| Crystal | Theory | Remark | Result |
|---|---|---|---|
| film of Sc2O3(110) [Ia-3] on CsPbBr3(110) [Pm-3m] | r²SCAN+rVV10 | - | ideal work of separation 0.687 J/m2; shortest interatomic distance across the interface 2.20 angstrom; interfacial dipole -0.979 eV |
| MoP(10-10) [P-6m2] on a MgV2O6(001) [C2/m] substrate | r²SCAN+rVV10 with HSE06 band edges | this method failed a lab check: a barrier's change between two metals on one substrate | Ec − EF at the interface 0.863 eV; EF − Ev at the interface 3.12 eV |
| film of Sn(100) [I41/amd] on ThGe(100) [Fm-3m], lattice match 2 | r²SCAN+rVV10 | - | ideal work of separation 1.40 J/m2; shortest interatomic distance across the interface 2.82 angstrom; Φ(Sn) − Φ(ThGe) 0.314 eV |
| junction between In0.5625Al0.125Ga0.3125As and InAs0.625P0.375 on InP(001) | HSE06 + SOC | - | band offset CBM(InAs0.625P0.375) − CBM(In0.5625Al0.125Ga0.3125As) -0.0638 eV; band offset VBM(In0.5625Al0.125Ga0.3125As) − VBM(InAs0.625P0.375) -0.00974 eV; calculated band gap Eg of In0.5625Al0.125Ga0.3125As 0.771 eV; calculated band gap Eg of InAs0.625P0.375 0.697 eV |
| ScSi/Cd2SeTe(110) metal-semiconductor junction | DFT-r2SCAN | - | γ_int -0.520 J/m2 |
| film of Bi2Ru2O7(110) [Fd-3m] on GeTe(11-20) [R3m] | r²SCAN+rVV10 | this method failed a lab check: work of separation | ideal work of separation 0.885 J/m2 |
| film of Au(111) [Fm-3m] on Al5C3N(0001) [P63/mmc] | r²SCAN+rVV10 | this method failed a lab check: work of separation | ideal work of separation 1.12 J/m2 |
| film of MgTe2O5(110) [Pbcn] on MoSe2(0001) [P63/mmc] | r²SCAN+rVV10 | - | ideal work of separation 0.276 J/m2; shortest interatomic distance across the interface 3.13 angstrom; interfacial dipole 0.260 eV |
| film of SrSiO3(100) [C2/c] on Gd2Sn2O7(110) [Fd-3m], lattice match 2 | r²SCAN+rVV10 | - | ideal work of separation 1.03 J/m2; shortest interatomic distance across the interface 1.98 angstrom; interfacial dipole -0.437 eV |
| film of BaF2(111) [Fm-3m] on Bi2Te3(0001) [R-3m] | r²SCAN+rVV10 | - | ideal work of separation 0.296 J/m2; shortest interatomic distance across the interface 3.56 angstrom; interfacial dipole -0.0840 eV |
| film of TaMoN(001) [P4/nmm] on AlSb(100) [F-43m] | r²SCAN+rVV10 | - | shortest interatomic distance across the interface 1.92 angstrom; interfacial dipole -1.90 eV |
| Fm-3m TaC(100) on F-43m InAs(100) | r²SCAN+rVV10 | - | shortest interatomic distance across the interface 2.38 angstrom; interfacial dipole -0.335 eV |